Relaxed structures from a DFT study of Li on Ga's site next to Sn on Ga's site in Ga2O3 (C2/m)

They can include metastable forms and reference structures, such as a clean host or a free molecule. Learned potentials proposed many of the starting structures, and made any amorphous part.

A periodic cell (Ga66LiO102Sn, charge -1), relaxed in DD-r2SCAN (26.5% exact exchange):
170
Lattice="-3.3153 -4.5262 -11.2031 -1.3831 -12.0698 5.6015 -10.7797 6.0349 -5.6015" pbc="T T T"
Ga -13.393 1.506 -15.157
O -12.953 -4.528 -13.401
O -12.944 -1.518 -13.398
O -12.958 1.501 -13.392
Ga -10.103 -3.017 -12.857
Ga -10.091 0.005 -12.85
O -9.107 -4.52 -12.567
O -9.117 -1.514 -12.564
Ga -13.295 -6.036 -12.244
Ga -13.321 -3.019 -12.249
Ga -13.302 -0.012 -12.246
O -11.42 -6.032 -11.576
O -5.33 -4.521 -11.562
O -11.431 -3.022 -11.569
O -11.428 -0.008 -11.566
O -13.452 -7.55 -10.857
O -7.37 -6.029 -10.865
O -13.473 -4.525 -10.857
O -13.472 -1.513 -10.852
O -7.376 -3.026 -10.848
Ga -11.585 -10.564 -10.157
Ga -11.577 -7.557 -10.163
Ga -5.502 -6.033 -10.158
Ga -11.6 -4.527 -10.183
Ga -5.486 -3.008 -10.174
Ga -11.601 -1.502 -10.182
Ga -11.589 1.51 -10.171
O -9.687 -7.561 -9.866
O -3.601 -6.031 -9.847
O -9.706 -4.529 -9.84
O -9.709 -1.502 -9.846
O -9.711 1.501 -9.827
Ga -8.707 -6.053 -9.58
Ga -8.726 -3.011 -9.601
Ga -8.705 0.005 -9.57
Ga -8.687 -9.064 -9.515
O -11.942 -12.075 -9.008
O -11.946 -9.063 -9.019
O -5.819 -7.538 -9.018
O -11.964 -6.031 -9.048
O -5.809 -4.507 -9.021
O -11.951 -3.01 -9.035
O -5.831 -1.513 -9.01
O -11.947 -0.001 -9.019
O -11.941 3.018 -9.013
O -8.117 -6.001 -7.894
O -8.252 -12.087 -7.78
O -8.112 -9.169 -7.843
O -8.272 -2.957 -7.825
O -8.261 0.017 -7.8
Ga -5.408 -10.561 -7.254
Ga -11.441 -9.031 -7.251
Ga -11.528 -6.091 -7.278
Ga -5.328 -4.527 -7.27
Ga -11.531 -2.992 -7.274
Ga -5.382 -1.508 -7.252
Ga -11.485 0.007 -7.261
Ga -11.476 3.019 -7.255
Ga -5.391 -13.579 -7.248
Ga -5.471 -7.549 -7.224
O -4.402 -12.073 -6.979
O -10.491 -10.566 -6.972
O -4.425 -9.049 -6.984
O -10.522 -7.527 -6.999
O -4.406 -6.056 -6.978
O -10.575 -4.529 -7.006
O -4.379 -3.004 -6.966
O -10.502 -1.511 -6.978
O -10.495 1.508 -6.969
O -10.49 4.525 -6.963
Li -8.57 -7.64 -6.709
Ga -8.597 -13.568 -6.632
Ga -8.577 -10.509 -6.649
Sn -8.594 -4.585 -6.644
Ga -2.487 -3.018 -6.641
Ga -8.603 -1.459 -6.64
Ga -8.597 1.526 -6.648
O -6.71 -13.598 -5.956
O -12.8 -9.065 -5.957
O -6.647 -4.474 -5.962
O -6.72 -1.504 -5.966
O -6.721 1.506 -5.96
O -6.689 -10.611 -5.94
O -12.819 -6.023 -5.948
O -6.644 -7.534 -5.846
O -8.756 -12.116 -5.235
O -8.738 -9.197 -5.191
O -2.681 -4.53 -5.248
O -8.761 -2.99 -5.241
O -2.667 -1.504 -5.244
O -8.764 0 -5.248
O -8.765 3.012 -5.242
O -8.731 -5.928 -5.138
Ga -6.882 -12.061 -4.564
Ga -6.917 -9.039 -4.59
Ga -12.955 -7.551 -4.568
Ga -6.88 0.007 -4.571
Ga -6.893 3.022 -4.559
Ga -6.878 -6.099 -4.534
Ga -6.842 -3.008 -4.542
O -11.076 -4.529 -4.253
O -11.065 -1.516 -4.256
O -11.071 1.506 -4.255
O -4.97 -15.085 -4.24
O -4.976 -12.085 -4.229
O -4.996 -9.062 -4.206
O -11.07 -7.557 -4.226
O -4.978 -6.026 -4.205
O -4.96 -3 -4.237
O -4.987 0.006 -4.232
Ga -10.065 -9.069 -3.976
Ga -4.019 -7.552 -3.952
Ga -10.097 -0.001 -3.956
Ga -10.097 3.015 -3.951
Ga -3.983 -13.581 -3.948
Ga -4.014 -10.565 -3.947
Ga -10.098 -6.048 -3.94
Ga -3.994 -4.522 -3.945
Ga -10.1 -3.023 -3.942
Ga -3.982 -1.492 -3.949
O -7.196 -10.576 -3.396
O -7.259 -7.561 -3.361
O -7.173 -4.516 -3.412
O -7.221 -1.502 -3.417
O -7.233 1.505 -3.417
O -3.53 -13.574 -2.186
O -3.551 -10.56 -2.181
O -9.651 -9.049 -2.191
O -3.551 -7.546 -2.184
O -9.645 -6.034 -2.18
O -3.542 -4.52 -2.185
O -9.626 -3.02 -2.195
O -3.54 -1.501 -2.19
O -3.554 1.512 -2.186
Ga -6.772 -1.505 -1.651
Ga -6.768 -10.563 -1.645
Ga -6.773 -7.547 -1.622
Ga -6.759 -4.523 -1.642
O -5.784 -6.037 -1.357
O -11.865 -4.526 -1.371
O -5.78 -3.007 -1.373
O -5.784 -12.073 -1.344
O -5.791 -9.055 -1.33
Ga -3.895 -12.068 -1.03
Ga -3.906 -9.048 -1.029
Ga -9.978 -7.546 -1.041
Ga -3.893 -6.03 -1.031
Ga -9.971 -4.528 -1.034
Ga -3.886 -3.015 -1.033
Ga -3.889 0.003 -1.039
O -2.035 -9.045 -0.355
O -2.022 -6.039 -0.365
O -8.101 -4.527 -0.369
O -2.016 -3.012 -0.359
O -8.111 -7.551 -0.347
O -4.067 -10.554 0.37
O -4.066 -7.541 0.37
O -10.14 -6.039 0.356
O -4.058 -4.523 0.352
Ga -2.195 -10.567 1.041
Ga -2.19 -7.547 1.036
Ga -2.197 -4.524 1.049
O -6.385 -6.037 1.344
O -6.383 -9.043 1.375
Ga -5.396 -10.547 1.657
Ga -5.393 -7.53 1.669
O -2.525 -12.075 2.193
O -2.521 -9.058 2.19
O -2.489 -6.051 2.175
Ga -2.073 -12.07 3.954

A periodic cell (Ga66LiO102Sn, charge +1, net moment 2 μB), relaxed in r2SCAN:
170
Lattice="-3.3555 -4.5596 -11.2827 -1.3864 -12.1589 5.6413 -10.8701 6.0794 -5.6413" pbc="T T T"
Ga -13.527 1.505 -15.269
O -13.048 -4.567 -13.502
O -13.047 -1.537 -13.493
O -13.061 1.491 -13.495
Ga -10.184 0.004 -12.951
Ga -10.196 -3.036 -12.934
O -9.194 -1.517 -12.661
O -9.195 -4.553 -12.642
Ga -13.398 -6.085 -12.348
Ga -13.394 -3.056 -12.334
Ga -13.396 -0.03 -12.33
O -11.527 -6.087 -11.667
O -5.401 -4.563 -11.628
O -11.52 -3.047 -11.625
O -11.517 0 -11.641
O -13.587 -7.609 -10.953
O -7.462 -6.079 -10.908
O -13.582 -4.559 -10.948
O -7.453 -3.042 -10.921
O -13.568 -1.526 -10.924
Ga -11.69 -10.625 -10.241
Ga -11.71 -7.558 -10.194
Ga -5.569 -6.086 -10.226
Ga -11.707 -4.601 -10.192
Ga -5.569 -3.052 -10.238
Ga -11.681 -1.533 -10.235
Ga -11.679 1.513 -10.234
O -3.655 -6.087 -9.914
O -9.776 -1.524 -9.902
O -9.769 1.516 -9.915
O -9.791 -7.606 -9.847
O -9.789 -4.556 -9.846
Ga -8.782 -9.121 -9.618
Ga -8.8 -6.081 -9.603
Ga -8.782 -3.039 -9.616
Ga -8.784 -0.007 -9.619
O -12.051 -12.144 -9.081
O -12.047 -9.11 -9.069
O -5.917 -7.605 -9.071
O -12.061 -6.08 -9.087
O -5.92 -4.567 -9.069
O -12.043 -3.047 -9.065
O -5.925 -1.527 -9.092
O -12.038 -0.003 -9.081
O -12.003 3.054 -9.088
O -8.314 -12.159 -7.848
O -8.315 -9.116 -7.843
O -8.325 -6.078 -7.831
O -8.315 -3.041 -7.839
O -8.318 0 -7.845
Ga -5.439 -10.647 -7.309
Ga -11.601 -9.122 -7.303
Ga -5.418 -7.613 -7.307
Li -11.635 -6.079 -7.281
Ga -5.428 -4.578 -7.305
Ga -11.608 -3.039 -7.297
Ga -5.497 -1.551 -7.319
Ga -11.579 -0.003 -7.306
Ga -11.58 3.039 -7.301
O -4.447 -12.165 -7.013
O -10.583 -10.631 -7.019
O -4.437 -9.134 -7.022
O -4.434 -6.092 -7.015
O -4.459 -3.042 -7.021
O -10.592 -1.527 -7.014
O -10.588 1.518 -7.021
O -10.572 4.554 -7.036
O -10.563 -7.611 -6.92
O -10.566 -4.546 -6.915
Ga -8.673 -13.674 -6.683
Ga -8.669 -10.64 -6.69
Ga -8.606 -7.601 -6.673
Ga -8.608 -4.557 -6.67
Ga -2.558 -3.111 -6.682
Ga -8.683 -1.517 -6.685
Ga -8.686 1.521 -6.686
O -6.777 -13.68 -6.001
O -6.77 -10.648 -6.001
O -12.928 -9.117 -6.006
O -6.749 -7.602 -5.998
O -6.752 -4.559 -5.991
O -6.79 -1.518 -5.995
O -6.8 1.53 -5.996
O -12.926 -6.08 -5.901
O -8.837 -12.16 -5.287
O -8.808 -9.126 -5.286
O -8.788 -6.078 -5.287
O -2.705 -4.566 -5.279
O -8.812 -3.032 -5.281
O -2.749 -1.563 -5.261
O -8.843 0.001 -5.285
O -8.844 3.042 -5.287
Ga -6.95 -12.161 -4.605
Ga -6.933 -9.117 -4.598
Ga -13.059 -7.586 -4.594
Ga -6.92 -6.074 -4.575
Ga -6.941 -3.035 -4.582
Ga -6.96 0.007 -4.592
Ga -6.966 3.052 -4.588
O -11.1 -7.614 -4.427
O -11.106 -4.551 -4.433
O -5.046 -15.22 -4.284
O -5.035 -9.104 -4.273
O -5.022 -6.073 -4.262
O -5.04 -3.046 -4.257
O -11.166 -1.519 -4.276
O -5.04 0.006 -4.281
O -11.171 1.521 -4.271
O -5.038 -12.162 -4.233
Ga -4.056 -13.701 -4.037
Ga -4.05 -10.626 -4.034
Ga -10.14 -9.144 -3.987
Ga -4.031 -7.592 -3.982
Ga -10.138 -6.081 -4.021
Ga -4.035 -4.556 -3.969
Ga -10.151 -3.019 -3.993
Ga -10.18 0.005 -3.983
Ga -10.176 3.036 -3.979
Ga -4.082 -1.522 -3.942
O -7.308 -10.635 -3.45
O -7.296 -7.596 -3.437
O -7.296 -4.555 -3.427
O -7.285 -1.514 -3.435
O -7.294 1.524 -3.432
O -3.597 -13.758 -2.247
O -3.598 -10.56 -2.244
O -9.709 -9.116 -2.213
O -3.576 -7.571 -2.206
O -9.738 -6.082 -2.24
O -3.561 -4.54 -2.201
O -9.708 -3.054 -2.227
O -3.577 -1.511 -2.19
O -3.575 1.523 -2.195
Ga -6.887 -10.606 -1.676
Ga -6.837 -7.58 -1.663
Ga -6.83 -1.513 -1.659
Ga -6.835 -4.548 -1.65
O -5.912 -12.157 -1.401
O -5.856 -9.111 -1.379
O -5.835 -6.067 -1.374
O -11.956 -4.558 -1.4
O -5.838 -3.033 -1.354
Ga -10.057 -7.597 -1.05
Ga -10.048 -4.561 -1.053
Sn -3.913 -12.159 -1.042
Ga -3.955 -9.048 -1.038
Ga -3.927 -6.052 -1.047
Ga -3.931 -3.03 -1.032
Ga -3.935 0.004 -1.03
O -2.066 -9.122 -0.362
O -8.178 -7.588 -0.367
O -2.043 -6.079 -0.357
O -8.174 -4.562 -0.355
O -2.042 -3.034 -0.355
O -10.227 -6.078 0.346
O -4.14 -10.593 0.38
O -4.102 -7.59 0.364
O -4.095 -4.555 0.361
Ga -2.195 -10.656 1.048
Ga -2.205 -7.598 1.047
Ga -2.206 -4.561 1.049
O -6.444 -9.1 1.375
O -6.427 -6.072 1.376
Ga -5.478 -10.619 1.698
Ga -5.441 -7.59 1.668
O -2.521 -12.161 2.236
O -2.523 -9.137 2.193
O -2.56 -6.085 2.204
Ga -2.086 -12.16 4.01
Ga -2.088 -9.121 3.976

A periodic cell (Ga66LiO102Sn, net moment 1 μB), relaxed in r2SCAN:
170
Lattice="-3.3555 -4.5596 -11.2827 -1.3864 -12.1589 5.6413 -10.8701 6.0794 -5.6413" pbc="T T T"
Ga -13.532 -1.519 -15.257
Ga -13.524 1.518 -15.261
O -13.055 -4.561 -13.493
O -13.044 -1.523 -13.492
O -13.058 1.519 -13.488
Ga -10.195 -3.045 -12.953
Ga -10.19 -0.01 -12.948
O -9.191 -4.558 -12.658
O -9.2 -1.531 -12.657
Ga -13.409 -6.079 -12.332
Ga -13.421 -3.038 -12.335
Ga -13.408 -0.006 -12.333
O -11.521 -6.081 -11.651
O -5.39 -4.555 -11.639
O -11.527 -3.044 -11.647
O -11.526 -0.003 -11.643
O -13.576 -7.607 -10.934
O -7.444 -6.078 -10.943
O -13.583 -4.564 -10.932
O -7.448 -3.045 -10.931
O -13.583 -1.521 -10.93
Ga -11.691 -7.611 -10.252
Ga -11.699 -4.559 -10.252
Ga -11.698 -10.648 -10.236
Ga -5.564 -6.079 -10.225
Ga -5.548 -3.033 -10.242
Ga -11.703 -1.512 -10.247
Ga -11.693 1.52 -10.233
O -9.789 -7.606 -9.912
O -3.649 -6.078 -9.912
O -9.792 -4.559 -9.905
O -9.796 -1.509 -9.914
O -9.796 1.518 -9.902
Ga -8.806 -3.028 -9.669
Ga -8.799 -9.13 -9.644
Ga -8.784 -6.088 -9.646
Ga -8.792 0.007 -9.628
O -12.054 -12.166 -9.076
O -12.048 -9.126 -9.083
O -5.904 -7.6 -9.065
O -12.063 -6.087 -9.107
O -5.89 -4.545 -9.08
O -12.062 -3.034 -9.096
O -5.904 -1.522 -9.076
O -12.057 0.001 -9.076
O -12.042 3.046 -9.077
O -8.296 -9.205 -7.888
O -8.22 -6.071 -7.934
O -8.335 -2.972 -7.883
O -8.325 0.021 -7.853
O -8.326 -12.168 -7.832
Ga -5.446 -13.677 -7.3
Ga -5.431 -10.639 -7.296
Ga -11.573 -9.131 -7.306
Ga -5.485 -7.596 -7.267
Ga -11.631 -6.131 -7.335
Ga -5.38 -4.555 -7.323
Ga -11.634 -3.013 -7.324
Ga -5.441 -1.515 -7.305
Ga -11.586 0.007 -7.305
Ga -11.576 3.042 -7.303
O -10.673 -4.568 -7.054
O -4.441 -12.164 -7.028
O -10.584 -10.651 -7.023
O -4.449 -9.115 -7.029
O -10.596 -7.612 -7.014
O -4.436 -6.088 -7.027
O -4.427 -3.021 -7.018
O -10.596 -1.522 -7.021
O -10.588 1.52 -7.014
O -10.581 4.561 -7.026
Ga -8.67 -13.68 -6.687
Li -8.607 -7.636 -6.669
Sn -8.671 -4.608 -6.691
Ga -2.526 -3.037 -6.688
Ga -8.681 -1.466 -6.686
Ga -8.676 1.54 -6.695
Ga -8.674 -10.638 -6.646
O -6.775 -13.687 -5.995
O -6.76 -10.665 -6.003
O -12.909 -9.126 -5.997
O -12.917 -6.081 -5.994
O -6.707 -4.517 -6
O -6.783 -1.517 -6.004
O -6.783 1.521 -6.004
O -6.701 -7.596 -5.902
O -8.835 -12.193 -5.274
O -2.705 -4.557 -5.285
O -8.842 -3.007 -5.276
O -2.699 -1.514 -5.284
O -8.841 0.004 -5.287
O -8.843 3.037 -5.285
O -8.815 -9.25 -5.245
O -8.807 -5.997 -5.192
Ga -6.938 -12.157 -4.592
Ga -6.963 -9.103 -4.623
Ga -13.072 -7.601 -4.596
Ga -6.931 -6.136 -4.57
Ga -6.905 -3.027 -4.571
Ga -6.941 0.007 -4.602
Ga -6.952 3.04 -4.595
O -5.024 -15.197 -4.266
O -5.024 -12.168 -4.264
O -11.146 -7.604 -4.315
O -11.167 -4.554 -4.283
O -5.008 -3.027 -4.262
O -11.174 -1.511 -4.269
O -5.034 0.004 -4.264
O -11.166 1.52 -4.269
O -5.034 -9.13 -4.238
O -5.019 -6.075 -4.235
Ga -4.029 -13.682 -3.975
Ga -4.042 -10.643 -3.971
Ga -10.148 -9.132 -4.003
Ga -4.046 -7.609 -3.976
Ga -10.174 -6.077 -3.966
Ga -4.03 -4.557 -3.971
Ga -10.194 -3.031 -3.965
Ga -4.025 -1.506 -3.978
Ga -10.174 0.005 -3.978
O -7.268 -10.648 -3.433
O -7.325 -7.616 -3.396
O -7.251 -4.552 -3.441
O -7.292 -1.513 -3.439
O -7.304 1.516 -3.443
O -3.553 -13.674 -2.204
O -3.565 -10.641 -2.196
O -9.723 -9.111 -2.212
O -3.568 -7.603 -2.198
O -9.718 -6.079 -2.196
O -3.562 -4.555 -2.198
O -9.696 -3.041 -2.209
O -3.559 -1.514 -2.208
O -3.569 1.519 -2.206
Ga -6.826 -10.638 -1.664
Ga -6.821 -4.558 -1.664
Ga -6.825 -1.518 -1.665
Ga -6.829 -7.603 -1.642
O -5.835 -12.158 -1.365
O -5.834 -6.08 -1.367
O -11.965 -4.557 -1.382
O -5.83 -3.034 -1.374
O -5.837 -9.122 -1.349
Ga -3.92 0 -1.052
Ga -3.932 -12.158 -1.042
Ga -3.938 -9.118 -1.039
Ga -10.06 -7.6 -1.048
Ga -3.927 -6.079 -1.046
Ga -10.058 -4.559 -1.045
Ga -3.919 -3.034 -1.05
O -8.176 -7.605 -0.352
O -2.043 -6.078 -0.35
O -8.166 -4.562 -0.368
O -2.035 -3.037 -0.351
O -2.054 -9.111 -0.35
O -4.094 -10.638 0.367
O -4.102 -7.593 0.371
O -10.224 -6.081 0.358
O -4.094 -4.554 0.355
Ga -2.21 -10.636 1.052
Ga -2.22 -7.593 1.052
Ga -2.207 -4.55 1.055
O -6.43 -9.116 1.385
O -6.44 -6.089 1.357
Ga -5.434 -10.631 1.666
Ga -5.437 -7.595 1.682
O -2.542 -12.161 2.205
O -2.556 -9.116 2.209
O -2.566 -6.07 2.214
Ga -2.089 -12.156 3.982

A periodic cell (Ga66LiO102Sn, charge -1), relaxed in r2SCAN:
170
Lattice="-3.3555 -4.5596 -11.2827 -1.3864 -12.1589 5.6413 -10.8701 6.0794 -5.6413" pbc="T T T"
Ga -13.515 1.518 -15.263
O -13.061 -4.562 -13.496
O -13.052 -1.529 -13.493
O -13.066 1.512 -13.487
Ga -10.197 -3.038 -12.951
Ga -10.185 0.006 -12.944
O -9.194 -4.553 -12.658
O -9.204 -1.524 -12.656
Ga -13.414 -6.081 -12.332
Ga -13.439 -3.041 -12.337
Ga -13.42 -0.012 -12.334
O -11.523 -6.077 -11.656
O -5.386 -4.554 -11.642
O -11.533 -3.044 -11.649
O -11.531 -0.007 -11.646
O -13.571 -7.605 -10.938
O -7.442 -6.073 -10.943
O -13.591 -4.559 -10.936
O -7.447 -3.047 -10.929
O -13.59 -1.524 -10.931
Ga -11.703 -4.561 -10.254
Ga -11.704 -1.513 -10.254
Ga -11.687 -10.642 -10.228
Ga -11.679 -7.613 -10.234
Ga -5.557 -6.078 -10.229
Ga -5.541 -3.03 -10.245
Ga -11.691 1.522 -10.242
O -9.773 -7.618 -9.935
O -3.641 -6.075 -9.915
O -9.794 -4.563 -9.906
O -9.797 -1.512 -9.915
O -9.798 1.513 -9.895
Ga -8.807 -3.033 -9.669
Ga -8.765 -9.132 -9.576
Ga -8.787 -6.098 -9.644
Ga -8.785 0.005 -9.637
O -12.055 -12.164 -9.073
O -12.059 -9.13 -9.084
O -5.884 -7.594 -9.081
O -12.077 -6.077 -9.113
O -5.875 -4.54 -9.085
O -12.064 -3.033 -9.1
O -5.897 -1.523 -9.075
O -12.059 -0.001 -9.084
O -12.054 3.04 -9.077
O -8.179 -9.23 -7.894
O -8.182 -6.058 -7.947
O -8.334 -2.976 -7.883
O -8.325 0.017 -7.856
O -8.317 -12.176 -7.835
Ga -5.442 -13.679 -7.301
Ga -5.458 -10.639 -7.307
Ga -11.539 -9.096 -7.305
Ga -5.521 -7.604 -7.275
Ga -11.627 -6.14 -7.332
Ga -5.378 -4.56 -7.324
Ga -11.63 -3.014 -7.328
Ga -5.433 -1.519 -7.306
Ga -11.583 0.007 -7.315
Ga -11.574 3.041 -7.309
O -10.608 -7.584 -7.05
O -10.671 -4.565 -7.058
O -4.445 -12.162 -7.03
O -10.582 -10.642 -7.023
O -4.467 -9.116 -7.036
O -4.448 -6.101 -7.03
O -4.422 -3.026 -7.018
O -10.592 -1.522 -7.03
O -10.585 1.519 -7.02
O -10.581 4.558 -7.014
Ga -8.672 -13.668 -6.681
Ga -8.653 -10.586 -6.698
Li -8.646 -7.694 -6.746
Sn -8.67 -4.621 -6.695
Ga -2.516 -3.04 -6.688
Ga -8.678 -1.47 -6.689
Ga -8.673 1.537 -6.697
O -6.769 -13.696 -5.996
O -6.749 -10.686 -5.981
O -12.906 -9.131 -5.997
O -12.926 -6.069 -5.988
O -6.704 -4.513 -6
O -6.779 -1.516 -6.006
O -6.78 1.517 -6
O -6.705 -7.591 -5.889
O -8.831 -12.202 -5.276
O -2.709 -4.563 -5.287
O -8.835 -3.011 -5.28
O -2.696 -1.515 -5.283
O -8.839 0.001 -5.288
O -8.84 3.035 -5.281
O -8.812 -9.255 -5.234
O -8.806 -5.987 -5.182
Ga -6.941 -12.15 -4.595
Ga -6.976 -9.105 -4.622
Ga -13.06 -7.606 -4.599
Ga -6.936 -6.142 -4.567
Ga -6.901 -3.031 -4.573
Ga -6.939 0.007 -4.603
Ga -6.952 3.044 -4.591
O -5.014 -15.196 -4.268
O -5.02 -12.174 -4.257
O -11.16 -7.613 -4.253
O -11.166 -4.563 -4.283
O -5.004 -3.024 -4.265
O -11.156 -1.527 -4.285
O -5.031 0.005 -4.26
O -11.161 1.518 -4.283
O -5.04 -9.129 -4.233
O -5.021 -6.071 -4.233
Ga -4.019 -13.681 -3.974
Ga -4.049 -10.643 -3.972
Ga -10.145 -9.136 -4.003
Ga -4.054 -7.608 -3.977
Ga -10.179 -6.092 -3.967
Ga -4.029 -4.556 -3.97
Ga -10.184 -3.045 -3.968
Ga -4.018 -1.504 -3.975
Ga -10.18 -0.001 -3.982
Ga -10.18 3.038 -3.977
O -7.265 -10.653 -3.422
O -7.328 -7.616 -3.387
O -7.243 -4.55 -3.437
O -7.29 -1.513 -3.442
O -7.302 1.516 -3.442
O -3.552 -13.674 -2.201
O -3.572 -10.638 -2.195
O -9.719 -9.116 -2.206
O -3.573 -7.601 -2.199
O -9.712 -6.079 -2.195
O -3.563 -4.553 -2.199
O -9.694 -3.043 -2.21
O -3.561 -1.512 -2.204
O -3.575 1.523 -2.201
Ga -6.822 -10.64 -1.66
Ga -6.814 -4.557 -1.657
Ga -6.826 -1.515 -1.665
Ga -6.828 -7.602 -1.638
O -5.831 -12.161 -1.355
O -5.831 -6.081 -1.369
O -11.959 -4.56 -1.383
O -5.826 -3.029 -1.386
O -5.838 -9.122 -1.343
Ga -10.056 -7.602 -1.05
Ga -3.927 -12.157 -1.038
Ga -3.938 -9.115 -1.038
Ga -3.925 -6.074 -1.039
Ga -10.049 -4.562 -1.043
Ga -3.918 -3.037 -1.039
Ga -3.92 0.002 -1.048
O -2.051 -9.112 -0.355
O -2.038 -6.084 -0.365
O -8.163 -4.561 -0.369
O -2.031 -3.034 -0.358
O -8.173 -7.607 -0.348
O -4.099 -10.632 0.371
O -4.098 -7.597 0.37
O -10.218 -6.084 0.356
O -4.09 -4.556 0.354
Ga -2.205 -7.603 1.044
Ga -2.21 -10.645 1.05
Ga -2.212 -4.557 1.058
O -6.431 -9.111 1.387
O -6.432 -6.082 1.355
Ga -5.435 -10.626 1.671
Ga -5.433 -7.587 1.682
O -2.551 -12.165 2.208
O -2.546 -9.124 2.205
O -2.514 -6.095 2.191
Ga -2.084 -12.159 3.98

A periodic cell (Ga66LiO102Sn, charge +1, net moment 2 μB), relaxed in HSEsol:
170
Lattice="-3.3306 -4.5281 -11.1936 -1.3762 -12.0749 5.5968 -10.7897 6.0374 -5.5968" pbc="T T T"
Ga -13.428 1.494 -15.149
O -12.953 -4.537 -13.399
O -12.952 -1.527 -13.387
O -12.965 1.482 -13.388
Ga -10.118 -3.017 -12.831
Ga -10.105 0 -12.848
O -9.123 -1.509 -12.559
O -9.124 -4.522 -12.543
Ga -13.297 -6.045 -12.254
Ga -13.29 -3.037 -12.237
Ga -13.291 -0.03 -12.232
O -11.444 -6.046 -11.58
O -5.362 -4.532 -11.535
O -11.434 -3.025 -11.533
O -11.43 0 -11.549
O -13.488 -7.563 -10.874
O -13.482 -4.523 -10.87
O -7.407 -6.036 -10.819
O -7.396 -3.02 -10.834
O -13.464 -1.515 -10.838
Ga -11.606 -10.55 -10.165
Ga -5.527 -3.03 -10.157
Ga -11.593 -1.524 -10.158
Ga -11.593 1.502 -10.151
Ga -11.632 -7.497 -10.111
Ga -5.53 -6.043 -10.145
Ga -11.627 -4.578 -10.109
O -9.725 -7.554 -9.772
O -3.631 -6.045 -9.835
O -9.721 -4.523 -9.772
O -9.703 -1.513 -9.826
O -9.696 1.507 -9.84
Ga -8.722 -9.055 -9.544
Ga -8.744 -6.039 -9.531
Ga -8.721 -3.021 -9.543
Ga -8.719 -0.006 -9.545
O -11.958 -12.059 -9.01
O -11.954 -9.047 -8.999
O -5.871 -7.552 -8.997
O -11.981 -6.038 -9.021
O -5.875 -4.535 -8.995
O -11.95 -3.028 -8.993
O -5.879 -1.516 -9.02
O -11.945 -0.005 -9.009
O -11.906 3.034 -9.017
O -8.256 -12.073 -7.784
O -8.269 -9.046 -7.778
O -8.288 -6.036 -7.764
O -8.269 -3.027 -7.775
O -8.26 -0.001 -7.782
Ga -5.454 -1.539 -7.26
Ga -5.401 -13.586 -7.247
Ga -5.394 -10.573 -7.248
Ga -11.53 -9.075 -7.245
Ga -5.368 -7.56 -7.248
Li -11.573 -6.037 -7.246
Ga -5.379 -4.546 -7.246
Ga -11.538 -3.002 -7.238
Ga -11.493 -0.001 -7.245
Ga -11.495 3.018 -7.24
O -4.412 -12.081 -6.956
O -10.504 -10.559 -6.96
O -4.399 -9.071 -6.966
O -4.394 -6.048 -6.957
O -4.425 -3.019 -6.962
O -10.514 -1.516 -6.955
O -10.509 1.509 -6.962
O -10.496 4.521 -6.975
O -10.494 -7.563 -6.839
O -10.498 -4.51 -6.832
Ga -8.606 -13.579 -6.628
Ga -8.603 -10.565 -6.635
Ga -8.522 -7.547 -6.61
Ga -8.526 -4.527 -6.608
Ga -2.541 -3.089 -6.626
Ga -8.617 -1.507 -6.631
Ga -8.621 1.511 -6.634
O -6.727 -13.584 -5.953
O -6.719 -10.572 -5.953
O -12.838 -9.056 -5.957
O -6.69 -7.548 -5.948
O -12.833 -6.038 -5.86
O -6.694 -4.529 -5.942
O -6.74 -1.509 -5.949
O -6.751 1.519 -5.949
O -8.769 -12.074 -5.245
O -8.736 -9.061 -5.244
O -8.714 -6.037 -5.244
O -2.682 -4.535 -5.236
O -8.741 -3.013 -5.24
O -2.725 -1.549 -5.219
O -8.777 0 -5.245
O -8.778 3.021 -5.247
Ga -6.897 -12.077 -4.569
Ga -6.877 -9.056 -4.559
Ga -12.958 -7.534 -4.56
Ga -6.91 0.008 -4.557
Ga -6.917 3.031 -4.553
Ga -6.863 -6.032 -4.532
Ga -6.886 -3.012 -4.543
O -11.011 -7.563 -4.431
O -11.017 -4.519 -4.439
O -5.009 -15.115 -4.249
O -4.999 -12.078 -4.201
O -4.994 -9.043 -4.24
O -4.981 -6.032 -4.227
O -5 -3.024 -4.225
O -11.085 -1.509 -4.248
O -5.003 0.006 -4.25
O -11.09 1.51 -4.239
Ga -4.023 -13.606 -4.007
Ga -4.014 -10.556 -4.004
Ga -10.067 -9.078 -3.961
Ga -3.998 -7.541 -3.951
Ga -10.07 -6.039 -4
Ga -10.079 -3.001 -3.969
Ga -10.106 0.004 -3.955
Ga -4.003 -4.524 -3.937
Ga -4.05 -1.509 -3.912
Ga -10.101 3.015 -3.949
O -7.25 -10.563 -3.422
O -7.235 -7.545 -3.409
O -7.234 -4.523 -3.399
O -7.225 -1.502 -3.409
O -7.236 1.514 -3.406
O -3.577 -13.663 -2.227
O -3.579 -10.487 -2.222
O -9.644 -9.052 -2.198
O -3.551 -7.52 -2.186
O -9.68 -6.04 -2.229
O -3.535 -4.508 -2.181
O -9.644 -3.036 -2.215
O -3.551 -1.499 -2.171
O -3.549 1.513 -2.176
Ga -6.834 -10.534 -1.66
Ga -6.785 -7.527 -1.646
Ga -6.782 -4.515 -1.632
Ga -6.777 -1.503 -1.645
O -5.866 -12.073 -1.386
O -5.814 -9.048 -1.363
O -5.791 -6.025 -1.36
O -11.869 -4.527 -1.385
O -5.792 -3.011 -1.343
Sn -3.884 -12.076 -1.035
Ga -3.93 -8.986 -1.026
Ga -9.984 -7.543 -1.043
Ga -3.897 -6.01 -1.036
Ga -9.975 -4.53 -1.047
Ga -3.901 -3.008 -1.021
Ga -3.904 0.005 -1.019
O -2.058 -9.057 -0.357
O -8.121 -7.535 -0.366
O -2.029 -6.037 -0.352
O -8.117 -4.534 -0.354
O -2.029 -3.013 -0.349
O -10.152 -6.038 0.342
O -4.108 -10.523 0.378
O -4.073 -7.537 0.363
O -4.064 -4.523 0.361
Ga -2.176 -10.582 1.037
Ga -2.193 -7.544 1.041
Ga -2.192 -4.528 1.042
O -6.398 -9.037 1.363
O -6.382 -6.029 1.364
Ga -5.438 -10.546 1.683
Ga -5.404 -7.536 1.655
O -2.486 -12.078 2.215
O -2.497 -9.075 2.176
O -2.54 -6.042 2.189
Ga -2.07 -12.077 3.981
